{"compound": "In4TeSe2S", "space_group": "P2/m", "method": "HSE06+D3", "calculated band gap [eV]": 1.27}
{"compound": "InPd12Zr3", "space_group": "P4/mmm", "system": "Au on the Pd site (Au_Pd) (site 3 of 5), substitution level 1/24", "method": "vdW-DF2", "density of states within about 0.4 eV of the Fermi level [states/eV per atom]": 0.137}